Calculated properties

[HSE06] HfO2 in Pca21, Lu_Hf, in its lowest form at each charge (remark: not checked against measurements): trace of the relaxation volume tensor for q = -1, EF at the VBM = 5.4 Å3, relaxation volume in charge state -1 with the Fermi level at the conduction band minimum = 4.0 Å3, rate of change of the formation energy with equibiaxial tensile strain in (001), charge -1, Fermi level at the top of the valence band = -96 meV/%, dE_f/dε (uniaxial stress ∥ [100], tensile ε > 0, q = -1, EF = E_VBM) = -6 meV/%
[PBE0-D3(BJ)/SMD//B3LYP-D4] Si-O bond breaking by HF2⁻(aq) in SiO2 modeled as a Si(OH)F2-OSi(OH)3 cluster, 3 further explicit waters, etchant at 1 mol/L, associative path (remark: this method missed its lab check; in ωB97M-V/SMD it lies below a neighboring minimum, so is no barrier from that side): Gibbs free energy of TS3 (H transfer) relative to the separated reactants at 25 °C = 2.5 kJ/mol, free energy of the Si–O bond-breaking transition state TS4 relative to the isolated reactants at 25 °C = 1.2 kJ/mol
[DD-PBE0 on HSE06 geometries] GaInO4Zn in P2/m, Al_Ga-v_Ga pair, Ga and Zn ordered in rows, charge -2, spin 1/2, about Cs symmetry, nucleus: Zn with 5 O at 1.99 to 2.08 Å, 2.08 Å from the atom with the most spin, mean of 2 alike (remark: the sign means little, as η is near 1): CQ(⁶⁷Zn) = -20.6 MHz
[r2SCAN with semicore states] amorphous In-Ga-Zn oxide (In:Ga:Zn = 2:2:1), Ga atom (bonded to 5 O at 1.91 to 1.98 Å), defect-free, quenched sample 4 (remark: such values missed their lab check; a learned potential made the glass): ⁷¹Ga quadrupolar coupling constant C_Q = -16.0 MHz
[HSE06] an O vacancy near the interface of Si2N2O on Si(001), 1.8 Å into the amorphous Si2N2O from interface 2, at a site bonded to 2 Si (remark: one site in one model; a lower state of another sort isn't counted; this method missed its lab check): trap energy ET − EV for the +1/0 transition, with respect to the a-Si2N2O valence band = 2.28 eV, separation between the amorphous Si2N2O conduction-band edge and the +1/0 trap level, EC − Et = 2.73 eV
[B2GP-PLYP-D3(BJ)//ωB97X-D3(BJ)] gas-phase dissociation AlCpCl → AlCp + Cl (remark: not checked against measurements): D_0 = 2.74 eV
[RPBE//r2SCAN+rVV10] hydroxylated α-cristobalite SiO2(101) with 4.9 single silanols per nm², reaction OH* + EtSH → SEt* + H2O (surface group's replacement), 1.63 nm² cell (remark: not checked against measurements): forward reaction barrier from the adsorbed state = 1.66 eV, ETS − E(separated reactants) = 1.62 eV, Eb,rev referenced to the adsorbed products = 1.20 eV
[r²SCAN] amorphous In-Ga-Zn oxide (In:Ga:Zn = 3:1:1), O atom (bonded to 3 In and 1 Ga; 2.54 Å from the defect) at an O vacancy holding one H (charge +1; as H on metal; the missing O was bonded to 3 In and 1 Ga; nearest metals Ga at 2.0 Å, In at 2.3 Å, In at 2.4 Å, In at 2.5 Å and In at 2.9 Å) (remark: such values missed their lab check; a learned potential made the glass): ¹⁷O quadrupole coupling constant (C_Q) = -1.73 MHz, asymmetry parameter of the nuclear quadrupole interaction = 0.66
[LC-ωPBE-D3(BJ)/SMD//B3LYP-D4 with no outer waters and a literature proton hydration energy] aqueous half-reaction [Ce(HO2)3(H2O)4]⁺ + e⁻ ⇌ [Ce(HO2)3(H2O)3] + H2O, ligand, in any protonation state: peroxide (remark: the same calculation in ωB97M-V/SMD missed its lab check; the method's mean absolute error on like measurements is 0.44 V): E° vs SHE = 0.86 V
[rev-vdW-DF2] CoH(PF3) adsorbed on Co/Si-terminated CoSi(100): smallest bond length between Co of the adsorbate and Si of the surface = 2.20 Å, shortest bond from adsorbate Co to surface Co = 2.51 Å, smallest bond length between H of the adsorbate and Co of the surface = 1.65 Å, d(Co–P) in the adsorbate = 2.05 Å, max. F-P bond length (adsorbate) = 1.60 Å, d(Co–H) in the adsorbate = 1.67 Å
[HSE06 on r2SCAN+rVV10 geometries] (Mg, Nb)-codoped w-GaN with Mg on 16.7% and Nb on 8.33% of cation sites, stress-free, one quasi-random Ga36Mg8Nb4N48 cell, uniform polarization reversal through the layered hexagonal structure: computed band-gap energy (at the transition state) = 1.85 eV
[ωB97M-V//ωB97X-D3(BJ)] the gas-phase dissociation PHBr2⁺ → PBr2⁺ + H (remark: not checked against measurements): dissociation energy D_0 = 2.03 eV
[r2SCAN+rVV10] pristine RuAl(110), surface Ru atom (bonded to 6 Al and 4 Ru, and to C and O of the adsorbate; 0.1 Å above the adsorbate-free surface's top heavy atom) beside intact adsorbed HCHO, coverage 1.00 per nm²: Ru-Al bond length (min) = 2.54 Å, Ru-Al bond length (max) = 2.72 Å, shortest Ru–Ru bond = 2.85 Å, upper end of the Ru–Ru bond-length range = 3.05 Å, surface–adsorbate Ru–C bond length = 2.14 Å, surface–adsorbate Ru–O bond length = 2.24 Å
[r²SCAN] an extra C atom in amorphous Ti42Si8N50, in one cell, at the highest saddle of the easiest endless path, with nearby atoms Ti 1.99, Ti 2.01, Ti 2.13 Å away, without zero-point energy (remark: not checked against measurements; for H in metallic glasses such barriers are mostly above the measured ones; a learned potential made the glass): activation energy of permeation (per atom, from diamond) = 2.65 eV, activation energy of the diffusion coefficient = 3.88 eV
[transition-state theory on rev-vdW-DF2//r2SCAN+rVV10] 4H-SiC(0001), with one OH on each top Si atom, bis(ethylcyclopentadienyl)ruthenium adsorbed, 0.98 nm² cell, gas at 10 Pa (remark: not checked against measurements; on the hexagonally stacked one of this polytype's two terraces): log10(θ) at adsorption-desorption equilibrium for the intact molecule, 250 °C, reactions ignored = -7.7
[r2SCAN+rVV10] Sc- and Ta-codoped o-Hf0.5Zr0.5O2 (Pca2₁), Sc at 12.5% and Ta at 12.5% of the cation sublattice, stress-free, one quasi-random Hf12Zr12Sc4Ta4O64 cell, uniform polarization reversal with the polar and spacer layers swapping roles (remark: this method missed its lab check; another path to the same state is lower; real films switch at far lower fields): intrinsic coercive field for forward switching, from the steepest slope of the energy path = 13.5 MV/cm, intrinsic Ec from the steepest slope of the path (backward) = 14.0 MV/cm
[LAK on r2SCAN geometries] a-InGaO (In:Ga = 3:1), In atom (bonded to 6 O; 3.62 Å from the defect) at an O vacancy (charge +2; the missing O was bonded to 2 In and 1 Ga; nearest metals In at 2.5 Å, In at 2.6 Å, Ga at 2.9 Å, Ga at 3.1 Å and In at 3.5 Å) (remark: such values missed their lab check, which had only other elements; a learned potential made the glass; the sign means little, as η is near 1): ¹¹⁵In quadrupolar coupling constant C_Q = -232 MHz
[optB88-vdW//rev-vdW-DF2] Ru(CH3C(CH)C(CH2)CH3) adsorbed on Ru/Si-terminated CsCl-type RuSi(110) (remark: the same calculation in rev-vdW-DF2 missed its lab check): formation energy relative to Ru(s), CH4(g) and H2(g) = 5.83 eV
[transition-state theory on HSE06-D3(BJ)//r2SCAN+rVV10 with a ωB97M-V cluster correction] otherwise Br-covered Si(001)-2×1, reaction SiHCl3(g) → SiHCl2* + Cl* (dissociative adsorption) at the two atoms of one dimer (bare Si and bare Si), 2.36 nm² cell (remark: r2SCAN+rVV10 missed its lab check on barriers): log10 of the rate in s⁻¹ per unoccupied site for gas-phase reactant at 1 Torr crossing the barrier at 400 °C = 2.8, log10 of the rate in s⁻¹ per unoccupied site for gas-phase reactant at 1 Torr crossing the barrier at 600 °C = 2.4, log10 of the rate in s⁻¹ per unoccupied site for gas-phase reactant at 1 Torr crossing the barrier at 800 °C = 2.2, log10 of the rate in s⁻¹ per unoccupied site for gas-phase reactant at 1 Torr crossing the barrier at 1000 °C = 2.1, base-10 logarithm of the rate constant (s⁻¹) at 400 °C, with the adsorbed state as the initial state = 8.9, base-10 logarithm of the rate constant (s⁻¹) at 600 °C, with the adsorbed state as the initial state = 9.6
[G₀W₀@r2SCAN + r2SCAN relaxation energies] Al7N8Sc in Cm, Cl_i, an ordered alloy (remark: a lower state may be missing; not converged with the cell's size; a charge may not be stable; the host's gap may be too narrow; the guest may have taken a host atom's site; not checked against measurements): (2+/+) double donor level above the valence band = 1.68 eV
[rev-vdW-DF2] bare Ru(0001) surface, ordered monolayer of the alcohol C12H26O (R-OH → RO* + ½ H2, R = dodecyl), 5.29 molecules per nm², 1 per cell (remark: this kind of calculation missed its lab check; such changes were mostly too negative): coating-induced work function change = -2.20 eV
[HSE06-D3(BJ)//r2SCAN+rVV10] unmodified (10-10) surface of B4-type (wurtzite) ZnO, reaction Zn* + BCl3(g) → [1 B in Zn's place, with 1 Cl adsorbed]* + ZnCl2(g) at a top Zn atom (originally bonded to 3 O), 1.34 nm² cell (remark: not checked against measurements): ΔE of the conversion reaction = -3.02 eV
[r2SCAN+rVV10] Hf0.5Zr0.5O2 + 6.25 at.% La (cation basis), orthorhombic Pbca, antipolar, with 1.56% of O sites empty to balance the dopant charge, clamped to the polar phase's (111) plane at +3% biaxial strain, in its own lowest orientation, one quasi-random Hf15Zr15La2O63 cell: effective coordination number of La = 7.3, average first-shell bond length of La = 2.449 Å, effective coordination number of Hf = 6.6, average first-shell bond length of Hf = 2.145 Å, effective coordination number of Zr = 6.5, average first-shell bond length of Zr = 2.156 Å
[r2SCAN+rVV10] hydroxylated MgO(111), with 13.1 bridging OH per nm², loss peak (mostly the O-H stretch of OH bonded to three Mg) in the infrared difference spectrum (after less before, reacting groups only, field normal to the surface, 20 cm-1 line width) of the step O-H* + HfCl4 → O-HfCl3* + HCl, 0.9 nm² cell (remark: not checked against measurements; the product may have lower forms): IR band strength lost per cell, taken as that of one line with the same peak amplitude = 14 km/mol